First-principles data

Crystal & Symmetry & Case & Theory & Voronoi atomic spin population ρ [electrons] \\
\hline
diamond cubic elemental silicon & Fd$\bar{3}$m, no. 227 & Fe interstitial adjacent to a substitutional Al atom, charge 0, spin 3/2, about Cs symmetry, nucleus: Si with 4 Si at 2.32 to 2.35 Å, 4.82 Å from the atom with the most spin & PBEsol on HSE06 geometries & 0.037 \\